Formula, Case, Theory, Remark, Result
bare monoclinic HfO2(001), "surface O atom (bonded to 3 Hf; 2.7 Å below the adsorbate-free surface's top heavy atom; one of 2 alike) beside intact adsorbed CHF3, coverage 0.95 per nm²", HSE06 ΔSCF on r2SCAN+rVV10 geometries, "its lab check passed, but had no case like this; the surface is metastable, as it has a lower form; a bond of the surface opens", binding energy E_b of the oxygen 1s level with respect to the vacuum level of the surface without adsorbates (calibrated to one measured line) 535.96 eV; binding energy offset of the oxygen 1s photoemission peak from the substrate's own peak -0.08 eV
"hydroxylated bixbyite In2O3(111), with 3.4 bridging OH per nm²", "surface In atom (bonded to 5 O, and to N of the adsorbate; 1.3 Å below the adsorbate-free surface's top heavy atom; one of 2 alike) beside the adsorbed product of the step OH* + NH3 → NH2* + H2O, coverage 0.56 per nm²", PBEsol ΔSCF on r2SCAN+rVV10 geometries, "its calibration, in a metal, may not carry over; the product may have lower forms", binding energy E_b of the indium 3d5/2 level with respect to the vacuum level of the surface without adsorbates (calibrated to one measured line) 448.32 eV
hydroxylated wz-ZnO(0001) with 5.6 bridging OH per nm², "etch step *Zn + *OH + HF(g) + NH3(g) → *Zn-F + H2O(g) + NH3(g) (HF turning OH into H2O, with NH3 as the proton's relay), simulation cell of 1.08 nm²", HSE06-D3(BJ)//r2SCAN+rVV10, not checked against measurements; a higher saddle may lie on the way; a lower path may exist; the polar slab has an unscreened field; the saddle covers only a later part of the step; the saddle covers only part of the step, reverse activation barrier with respect to the adsorbed final state 0.31 eV
non-crystalline In–Ga–Zn oxide with [In]:[Ga]:[Zn] = 3:2:1, "Ga atom (with a share of the trapped electrons; neighbours O at 1.86, 1.89 and 1.92 Å; nearest metal In at 2.62 Å; 2.09 Å from the defect) at an O vacancy holding one H (charge -1; as H on metal; the missing O was bonded to 2 In, 1 Ga and 1 Zn; nearest metals Ga at 2.1 Å, In at 2.1 Å, Zn at 2.5 Å, In at 2.5 Å and In at 3.6 Å)", DFT-r2SCAN, "a learned potential made the glass; metals trap two of the electrons, and in HSE06 such forms are almost never as stable as charge +1; includes a lasting rearrangement of the glass", number of s electrons gained within the atom's sphere on introducing the defect 0.08
the gas-phase ligand exchange PtF6 + BCl3 → PtClF5 + BCl2F, -, r2SCAN-D4//ωB97X-D3(BJ), not checked against measurements; strong spin-orbit coupling is left out, relative enthalpy of the triplet transition state for step 1 of 2 at 298 K (separated reactants = 0) -32.6 kJ mol⁻¹
"(-111) surface of monoclinic ZrO2, originally clean, then F-substituted (O replaced by 2 F, 0.8 per nm²)", "recoil ejection of F from the surface, individual trajectory of fluorine recoiling perpendicularly outward from 0.18 Å below the slab's highest atom, initial kinetic energy 8.194 eV, 2 F–Zr bonds to the surface, 0 K, 1.33 nm² cell", r2SCAN molecular dynamics, the fragment may still share charge with the slab where its flight was stopped, highest force resisting the escape of F from the surface 2.84 eV/Å; outward normal displacement of F at peak force 0.81 Å; angle between the flight direction and the surface normal as the F comes clear 13 degrees; in-plane kinetic energy of F on leaving the surface 0.11 eV; substrate kinetic energy as the fluorine atom escapes from the surface 0.33 eV; largest displacement of any substrate atom when the fluorine atom breaks free of the surface 0.32 Å
clean Cu(111), "Ge atom (bonded to 2 Cl, and to 3 Cu of the surface) of intact adsorbed GeCl2, surface coverage 1.14 nm⁻²", r2SCAN ΔSCF on r2SCAN+rVV10 geometries, "not checked against measurements; a 3p hole stands in for the 3d one; at best metastable, as a reacted form is lower", "XPS chemical shift of Ge 3d5/2 vs. Ge bonded to 2 Cl in GeCl2(g) (adsorbate-free surface work function added) -3.93 eV; germanium 3d5/2 chemical shift (initial-state part, relative to germanium bonded to 2 Cl in GeCl2 vapour, after adding the work function of the surface without adsorbates) -0.38 eV; final-state (FS) term of the Ge 3d5/2 CLS (ref. Ge bound to 2 Cl in GeCl2 gas, adsorbate-free surface WF added) -3.55 eV"
gaseous Ni(O2CH)2, name: bis(formato)nickel, binary-encounter-Bethe (BEB) theory on G0W0 levels//ωB97X-D3(BJ), not checked against measurements; a ground state's spin is unsure, total ionisation cross section σ_ion for 100 eV electrons 13.0 Å²; total ionisation cross section σ_ion for 200 eV electrons 11.7 Å²; total ionisation cross section σ_ion for 500 eV electrons 7.73 Å²; total ionisation cross section σ_ion for 1000 eV electrons 4.94 Å²